[DFT (r2SCAN)] Ti2N (dititanium nitride) [P4_2/mnm], vanadium interstitial migration: magnetic moment of V (in the lowest state) = 0 μB, relaxation volume (in the lowest state) = 10.5 Å³, shortest V-Ti distance (in the lowest state) = 1.95 Å, shortest V-N distance (in the lowest state) = 2.18 Å